Simulation summary

Calculations on Ti7NiSi8 (Cm) (at 4 GPa) with DFT (PBE) yield an atomic volume of 14.3 Å3/atom.
Calculations on AlMoCo₆ (P-6m2) ((11-20) in-plane biaxial strain of -0.8%) with EAM (force field) yield an atomic volume of 12.2 Å3/atom.
With DFT-LDA, we obtain for Y₆InGaN₈ (C2/m) (under uniaxial strain of +1.6% in the [010] direction) a lattice constant a of 21.42 angstrom, a unit-cell edge length b of 3.426 angstrom, a length of lattice vector c of 5.802 angstrom, a volumetric mass density of 6.494 g/cm^3, a mean NN distance of 2.312 angstrom and a shortest In–X distance (X in the first shell) of 2.274 angstrom.
Calculations on MoV₃O₈ (Cm) (under 3 GPa) with vdW-DF-C09 yield a DOS within ~0.4 eV of EF of 0.412 states/eV per atom.